First-principles data

monoclinic HfO2 (-111) surface after fluorination (18.3 × 10¹⁴ F atoms/cm²), surface Hf atom (bonded to 3 O, 4 F and H; 2.2 Å below the adsorbate-free surface's top heavy atom) beside intact adsorbed Si2H6, coverage = 0.76/nm2 | r²SCAN ΔSCF on r²SCAN+rVV10 geometries (remark: its lab check passed, but had no case like this; the surface is metastable, as it has a lower form; its calibration, in a metal, may not carry over; less sure, as electrons probably drifted into a level that the hole pulls down; less sure for a transition metal in a compound) | Hf 4f7/2 binding energy (referenced to the vacuum level of the adsorbate-free surface, calibrated to one measured line): 24.74 eV
clean β2(2×4) reconstruction of InAs(001), reaction As4(g) → As4* (adsorption of a growth species), surface cell area 2.96 nm² | rev-vdW-DF2//r²SCAN+rVV10 (remark: not checked against measurements) | adsorbate binding energy Eb (negative if bound): -0.83 eV
CuAl2 (copper dialuminide) (I4/mcm), substitutional yttrium impurity at the copper site | r2SCAN | Y magnetic moment: 0 μ_B | relaxation volume: 28.7 Å3 | d_min(Y-Cu): 2.61 Å | d_min(Y-Al): 2.74 Å
ZnO (zinc oxide) (P63mc), wurtzite-type, uniaxial tension along [0001] superimposed on a constant 4 GPa hydrostatic pressure, other stresses relaxed, stress and strain excluding the hydrostatic preload | r2SCAN | true stress σ at a tensile strain of 15%: 28.9 GPa | true stress σ at a tensile strain of 17.5%: 33.3 GPa | true stress σ at a tensile strain of 18.8%: 34.5 GPa | true stress σ at a tensile strain of 20%: 34.8 GPa | true stress σ at a tensile strain of 21.2%: 33.6 GPa | true stress σ at a tensile strain of 22.5%: 10.4 GPa
the reaction Hf(CH3NCH2)* → Hf* + CH3NCH2* on Si-terminated HfSi(210) (axes b < c < a) | rev-vdW-DF2 (remark: this method missed its lab check; the saddle has no imaginary mode on a rigid slab) | Ea from the adsorbed reactant: 1.27 eV
ZrF4 in the amorphous phase, reaction Zr(OCH3)3* + F* → Zr vacancy + ZrF(OCH3)3(g) at a top Zr atom (originally bonded to 6 F), surface unit cell of 1.39 nm² | HSE06-D3(BJ)//r²SCAN+rVV10 (remark: not checked against measurements; a state may be metastable; one site of one small amorphous model) | etch product desorption energy: 3.54 eV
(100) surface of silicon, initially bare with p(2×2) buckled dimers, after addition of 10.2 chlorine atoms per square nanometer, one impact of a neutral 35 eV Ar atom, normal incidence, aimed 0.1 Å from the highest Si atom, on a line passing 1.85 Å from an Cl 1.0 Å above the top and 0.10 Å from an Si at the top, slab at 0 K | RPBE on r²SCAN geometries (remark: not checked against measurements; one trajectory, not a mean) | net energy change of the relaxed slab plus any departed species at rest, relative to the pristine slab and the free projectile: 1.01 eV
vapor-phase addition of BH3 to the niobium complex Nb((CH3)3CN)(N(CH3)2)3 to form NbH(BH2NC(CH3)3)(N(CH3)2)3 | PBE0-D3(BJ)//ωB97X-D3(BJ) (remark: not checked against measurements; a species has a lower, rearranged form) | reaction enthalpy ΔHr (298 K): -120.3 kJ mol⁻¹
individual Nb atom on the (100) surface of Al | RPBE (remark: the same calculation in r2SCAN+rVV10 missed its lab check on barriers; the adatom is metastable, as it's lower once it enters or rearranges the surface; functionals disagree on its spin) | exchange diffusion barrier with a surface atom: 0.143 eV
amorphous In-Ga oxide (In:Ga = 1:5), In atom (bonded to 5 O; 3.82 Å from the defect) at interstitial H (charge -1; as H on metal; nearest metals In at 1.8 Å, In at 2.0 Å, Ga at 2.8 Å, Ga at 2.8 Å and In at 3.2 Å) | LAK on r²SCAN geometries (remark: such values missed their lab check, which had only other elements; a learned potential made the glass; usually not the lowest form at this charge; includes a lasting rearrangement of the glass) | ¹¹⁵In NMR quadrupolar coupling parameter C_Q: 78 MHz
hydroxylated α-quartz SiO2(0001) surface with a geminal silanol density of 9.7 OH/nm², etch step (*O)2Si(OH)2 + HF(g) + NH3(g) → (*O)2SiF(OH) + H2O(g) + NH3(g) (HF replacing OH, with NH3 as the proton's relay), surface unit cell of 1.44 nm² | r²SCAN+rVV10 | ZPE correction to the reaction energy (separated reactants → separated products): 0.00 eV
CH2CH* dissociation into CH2* and CH* on Ir(100) | optB88-vdW//rev-vdW-DF2 (remark: the same calculation in rev-vdW-DF2 missed its lab check) | Ea from the adsorbed reactant: 0.79 eV
TS2 (Ge–O bond cleavage, GeO2 model cluster Ge(OH)3-OGe(OH)3, aqueous F⁻ etchant), 1 further explicit water, etchant at 1 mol/L, associative path; at this point: Ge-O breaks | B3LYP-D4/C-PCM | Ge(central)–O(leaving) bond length: 2.745 Å | magnitude of the imaginary vibrational frequency: 97 cm⁻¹
non-crystalline Ga2O3, Ga atom (bonded to 4 O at 1.82 to 1.91 Å), pristine, quenched model 8 | HSE06 on r²SCAN geometries (remark: such values missed their lab check; a learned potential made the glass) | NQCC C_Q for Ga-71: 26.1 MHz
glassy HfSiO4, reaction Si-O + H2S → Si-SH + H-O of one molecule with one Si-O bond, product of attack on a representative 1.62 Å Si–O bond, attacked Si initially coordinated by 4 O, leaving O by 2 Si at 138° to that bond | r²SCAN+rVV10 (remark: a learned potential made the glass; other bonds change too) | distance between the attacked Si and the leaving O: 3.44 Å | distance of the molecule's sulfur atom from the attacked silicon atom: 2.13 Å | interatomic distance between the reacting molecule's S and the migrating H: 2.02 Å | interatomic distance between the departing O and the migrating H: 1.00 Å
CH3CNCH3 surface species on a NiAl(100) slab with aluminum termination | rev-vdW-DF2 | net charge of the adsorbed species by Bader analysis: -2.13 e | adsorption-induced work function change at a coverage of one adsorbate per 1.0 nm²: -0.35 eV | highest harmonic vibrational frequency of the adsorbate: 2984 cm⁻¹
β-Si3N4(0001), surface coverage 6.0 NH2 nm⁻² and 6.0 NH nm⁻², reaction N-Zr(NMe2)3* + NH3 → N-Zr(NH2)(NMe2)2* + HNMe2 (co-reactant's ligand exchange; following N-H* + Zr(NMe2)4 → N-Zr(NMe2)3* + HNMe2; the grafted Zr is bonded to one NH and one NH2 of the surface), surface cell area 1.50 nm² | transition-state theory on r²SCAN+rVV10 (remark: this method missed its lab check on barriers) | log10 of the rate constant in s⁻¹ from the adsorbed state at 300 °C: 4.6 | log10 of the rate constant in s⁻¹ from the adsorbed state at 400 °C: 5.7
amorphous In-Ga-O with In:Ga = 2:1, O atom (bonded to 3 In; 3.27 Å from the defect) at an O vacancy (charge 0; the missing O was bonded to 1 In and 2 Ga; nearest metals Ga at 1.7 Å, Ga at 2.0 Å, In at 2.4 Å, In at 2.9 Å and Ga at 3.7 Å) | HSE06 on r²SCAN geometries (remark: such values missed their lab check; a learned potential made the glass; it may ionize in a larger cell) | ¹⁷O QCC (C_Q): 5.95 MHz
nitrided SiO2 on the polar faces of 4H-SiC, O atom (bonded to 1 H at 0.97 Å and 2 Si at 1.77 to 1.80 Å; bonded to the added H; 0.9 Å into the amorphous SiO2 from the interface at the Si face (0001) of 4H-SiC) at interstitial H (charge +1; 1.4 Å into the amorphous SiO2 from the interface at the Si face (0001) of 4H-SiC) in a stack | PBEsol ΔSCF on HSE06 geometries (remark: atoms' shifts narrowly missed their lab check; one small model of the interface) | ΔBE(O 1s) vs. the interior mean of defect-free amorphous SiO2: 2.54 eV | initial-state component of the O 1s binding-energy shift, referenced to the average peak position inside the pristine a-SiO2: 3.01 eV | final-state shift ΔEFS(O 1s) vs. the mean line inside a-SiO2 without the defect: -0.47 eV
B substituting for Si at the coincidence interface of tetragonal MoSi2(110) with Ti-terminated TiN(111), substituting at the most open Si lattice site, areal density one solute per 0.71 nm², 4:9 cell matching, rotation angle 0.1°, TiN in-plane strains of 0.9% and 0.6% | r2SCAN (remark: not checked against measurements; an idealized interface, with no sites tried inside the TiN) | solute binding energy relative to a substitutional site in bulk MoSi2, negative if bound: -0.21 eV
gaseous PdCl2(tmeda), name: dichloro(tetramethylethylenediamine)palladium | ωB97M-V//ωB97X-D3(BJ) | Pd 4d component of the MO hosting the attached electron after geometry relaxation of the anion: 55 % | Cl 3p component of the MO hosting the attached electron after geometry relaxation of the anion: 25 % | N 2p component of the MO hosting the attached electron after geometry relaxation of the anion: 12 % | r.m.s. radius of the attached electron's orbital in the geometry-optimised anion: 2.0 Å
borophosphosilicate glass with three B and two P to 14 Si (modelled as Si28B6P4O75), reaction P-O + HCl → P-Cl + H-O of one molecule with one P-O bond, at one 1.56 Å bond picked for a low transition state, with the attacked P bonded to 4 O, and the leaving O to 1 P and 1 Si at an angle of 134° to the bond | rev-vdW-DF2 on r²SCAN+rVV10 geometries (remark: not checked against measurements; the glass is a bond-switching model) | initial-state energy (molecule next to the bond) referenced to the free gas and the bare glass: 0.18 eV
Al0.25Ga0.75N/Si3N4 heterostructure formed on the polar surfaces of Al0.25Ga0.75N, Al atom (bonded to 1 H at 1.76 Å and 4 N at 1.93 to 1.98 Å; bonded to the added H; 5.8 Å into the Al0.25Ga0.75N from the interface at the metal face (0001) of Al0.25Ga0.75N) at interstitial H (charge -1; 5.1 Å into the Al0.25Ga0.75N from the interface at the metal face (0001) of Al0.25Ga0.75N) in a stack | HSE06 ΔSCF (remark: atoms' shifts narrowly missed their lab check; one small model of the interface; the frozen core made Al's shifts 12% off in test molecules) | Al 2p core-level shift relative to the mean binding energy inside defect-free Al0.25Ga0.75N: -0.68 eV
F diffusion along the coincidence interface of Ir(111) with Si-terminated 3C-SiC(111), matched at 4:3 surface cells, rotated by 30°, SiC strained by 1.9% and 1.9% | PBEsol (remark: the same calculation in r2SCAN missed its lab check; an idealized interface) | segregation energy, E_seg, with respect to the most stable bulk site in Ir (negative for attraction): -2.38 eV
hydrogenated amorphous silicon carbide (SiC:H) with 42% H (modelled as Si40C44H60), reaction Si-C + CH3OH → Si-OCH3 + H-C of one molecule with one Si-C bond, at one 1.86 Å bond picked as typical, with the attacked Si bonded to 1 H and 3 C, and the leaving C to 4 Si at angles of 95°, 104° and 109° to the bond | r²SCAN on r²SCAN+rVV10 geometries (remark: barely checked against measurements; the glass is a bond-switching model; probably about 0.2 eV too low, to judge by coupled cluster on molecules) | ΔE‡ (relative to the separated gas molecule and glass): 3.19 eV | activation energy Ea from the lowest-energy pre-reaction state at the bond: 2.33 eV
bare AlN(10-10), surface Al atom (bonded to 3 N, and to N of the adsorbate; 0.1 Å below the adsorbate-free surface's top heavy atom; one of 2 alike) beside intact adsorbed N2H4, coverage 1.08 per nm² | HSE06 ΔSCF on r²SCAN+rVV10 geometries (remark: its lab check passed, but had no case like this) | Al 2p3/2 binding energy shift relative to the substrate peak: 0.53 eV
trigonal lithium niobate, substitutional boron impurity at the niobium site, chemical potentials referenced to the elemental phases | rev-vdW-DF2 with HSE06 band edges (remark: not checked against measurements) | defect formation energy with EF halfway between the VBM and CBM: 4.68 eV | q minimizing the formation energy E_f(q) at EF = Eg/2 above the VBM: -2 e
surface step Ru(acac)2(CO)2* → Ru(CH3C(O)CHC(CH2)O)(acac)(CO)2* + H* on a slab of Ru(10-15) carrying 10.6 preadsorbed B atoms per nm², 1.69 nm² cell, acac: acetylacetonate | harmonic transition-state theory on r²SCAN+rVV10//rev-vdW-DF2 (remark: the same calculation in rev-vdW-DF2 missed its lab check on clean surfaces' barriers; the search may have missed a lower arrangement of the layer; may be too fast, as any rise to the separated fragments isn't counted) | log10 of the fraction of gas-phase collisions with the surface that lead to reaction at 300 °C: 0.0
an extra Ni atom in amorphous Al2SiO5, charge 0, mean over cells' lowest sites | r2SCAN (remark: not checked against measurements; a learned potential made the glass) | solution energy referenced to bulk Ni: 2.36 eV | solution energy relative to a free Ni atom: -2.23 eV
adsorbed Ag monomer on compressively strained Pt(111) (1.5%, biaxial) | transition-state theory on RPBE with r²SCAN+rVV10's prefactor (remark: not checked against measurements; only a scale, as the barrier is under 3 kT) | jump rate per path along the easiest diffusion direction at 100 °C: 9.1e+10 s⁻¹ | jump rate per path along the easiest diffusion direction at 250 °C: 2e+11 s⁻¹ | jump rate per path along the easiest diffusion direction at 400 °C: 3.2e+11 s⁻¹
dissociation of adsorbed HCHO into adsorbed HCO and H on CH2CHCH2-precovered Rh(111) (3.0 CH2CHCH2 per nm²), 1.01 nm² surface supercell | RPBE//rev-vdW-DF2 (remark: not checked against measurements) | ΔrE for separately adsorbed species: -0.51 eV
P atom on the Si dangling-bond site, back-bonded to two Si and one O, near the HfSiO4/Si(001) interface, at a depth of 0.7 Å in Si, measured from interface 1 between its upper (001) face and HfSiO4 | HSE06 (remark: one site in one model; this method missed its lab check) | isotropic P-31 hyperfine parameter of the atom with the largest spin population, charge -1: 172.1 MHz